{"compound": "CaPd3Ti4O12", "space_group": "Im-3", "system": "(110) surface, ending in 2 O over O, from the bulk band edges", "method": "r2SCAN", "electron affinity [eV]": 5.13}
{"compound": "Ba3Mn2PtO9", "space_group": "R-3m", "system": "(10-11) surface, ending in half a plane of BaO over Ba, from the bulk band edges", "method": "HSE06", "electron affinity [eV]": 1.85}
{"compound": "hexagonal Er3CuSiS7", "space_group": "No. 173", "system": "(10-10) facet, terminated by S over S and Er, from the bulk band edges", "method": "HSE06", "remark": "4f levels left out", "electron affinity [eV]": 3.49}
{"compound": "orthorhombic FeSi2", "space_group": "No. 64", "system": "(110) facet, terminated by Si over Si and Si, from the bulk band edges", "method": "HSE06", "electron affinity [eV]": 3.50}
{"compound": "triclinic ZnNi9O10", "space_group": "No. 2", "system": "(10-1) facet, terminated by 2 O (out of Ni2O2) over 2 Ni (out of Ni2O2), Ni2O2 and ZnNiO2, from the bulk band edges", "method": "r2SCAN+U", "electron affinity [eV]": 3.95}
{"compound": "tetragonal Ag2ZnGeTe4", "space_group": "No. 82", "system": "(112) facet, terminated by half a plane of Te over 2 Te and Ag2ZnGe, from the bulk band edges", "method": "HSE06", "electron affinity [eV]": 4.68}
{"compound": "monoclinic Cu2MgSiTe3S", "space_group": "No. 8", "system": "(11-1) facet, terminated by Te over Si, from the bulk band edges", "method": "HSE06", "electron affinity [eV]": 3.93}
{"compound": "triclinic SrZnCr(PO4)2", "space_group": "No. 2", "system": "(001) facet, terminated by Sr over O, from the bulk band edges", "method": "HSE06", "electron affinity [eV]": 0.41}
{"compound": "monoclinic BaCF", "space_group": "No. 12", "system": "(001) facet, terminated by F over Ba, from the bulk band edges", "method": "HSE06", "electron affinity [eV]": 0.88}
{"compound": "trigonal Al4V2O9", "space_group": "No. 165", "system": "(0001) facet, terminated by V over 3 O, from the bulk band edges", "method": "r2SCAN+U", "electron affinity [eV]": 2.96}
{"compound": "Mn2Nb2O7", "space_group": "C2/m", "system": "(010) surface, ending in Mn over 2 O, from the bulk band edges", "method": "r2SCAN+U", "electron affinity [eV]": 3.38}
{"compound": "orthorhombic RbVO(PO4)", "space_group": "No. 19", "system": "(100) facet, terminated by O over 2 O, from the bulk band edges", "method": "r2SCAN+U", "electron affinity [eV]": 3.21}
{"compound": "trigonal ordered Mg0.5Zn0.5Se", "space_group": "No. 156", "system": "(10-10) facet, terminated by MgSe over ZnSe, from the bulk band edges", "method": "HSE06", "electron affinity [eV]": 3.46}
{"compound": "monoclinic C10H14N2O8P2Zn2", "space_group": "No. 14", "system": "(10-2) facet, terminated by H (out of ZnH) over C (out of CPO), N, H, C and H, from the bulk band edges", "method": "r2SCAN+rVV10", "electron affinity [eV]": 3.64}
{"compound": "orthorhombic MgTa2N4", "space_group": "No. 63", "system": "(001) facet, terminated by half a plane of MgN over N, from the bulk band edges", "method": "r2SCAN", "electron affinity [eV]": 5.15}
{"compound": "monoclinic AgAlTeSe", "space_group": "No. 9", "system": "(010) facet, terminated by AgTe over AlSe, from the bulk band edges", "method": "r2SCAN+rVV10", "electron affinity [eV]": 3.93}
{"compound": "monoclinic Ca2CrHfO6", "space_group": "No. 14", "system": "(001) facet, terminated by 2 O over CrHf, from the bulk band edges", "method": "HSE06", "electron affinity [eV]": 4.55}
{"compound": "monoclinic RbFeP2O7", "space_group": "No. 14", "system": "(110) facet, terminated by O over half a plane of Rb2O2 and Rb, from the bulk band edges", "method": "HSE06", "electron affinity [eV]": 3.78}
{"compound": "monoclinic BaRh2Si9", "space_group": "No. 15", "system": "(001) facet, terminated by Si over 2 Si, from the bulk band edges", "method": "HSE06", "electron affinity [eV]": 4.13}
{"compound": "Sr2MnSi2O7", "space_group": "P-421m", "system": "(110) surface, ending in half a plane of Mn over 2 O, from the bulk band edges", "method": "r2SCAN+U", "electron affinity [eV]": 1.28}
{"compound": "tetragonal AgZn2InTe4", "space_group": "No. 121", "system": "(110) facet, terminated by AgInTe2 over Zn2Te2, from the bulk band edges", "method": "HSE06", "electron affinity [eV]": 3.90}
{"compound": "tetragonal ordered ZnSn0.5Si0.5P2", "space_group": "No. 82", "system": "(001) facet, terminated by half a plane of P over ZnSi, from the bulk band edges", "method": "r2SCAN", "electron affinity [eV]": 4.40}
{"compound": "tetragonal Sr2Fe2OSe2F2", "space_group": "No. 139", "system": "(101) facet, terminated by half a plane of Fe over Se, from the bulk band edges", "method": "r2SCAN", "electron affinity [eV]": 3.49}
{"compound": "monoclinic YSnF7", "space_group": "No. 14", "system": "(100) facet, terminated by F over F, from the bulk band edges", "method": "r2SCAN", "electron affinity [eV]": 4.85}